DFT results

The [010]-oriented step edge on the (100) face of Co (Fm-3m, cubic) (obtained from the unreconstructed stepped (301) surface with single-layer steps and 5.2 Å terraces) was studied in r²SCAN+rVV10 on rescaled PBEsol geometries (remark: such dipoles came out smaller than the few measured ones), where its electric dipole moment of one repeat length of step (positive for work function change ΔΦ < 0) equals 0.060 D. Within r²SCAN+rVV10 on rescaled PBEsol geometries, the open ledge with line direction [1-100] on the (0001)-oriented surface of Ti (P6$_3$/mmc, hexagonal) (average of the two alternating single-layer steps on the unreconstructed stepped (1 1 -2 11) surface with 8.0 Å wide terraces) (remark: run without spin, though a magnetic state lies lower; such dipoles came out smaller than the few measured ones) is found to have an electric dipole moment of one repeat length of step (positive for work function change ΔΦ < 0) of 0.826 D.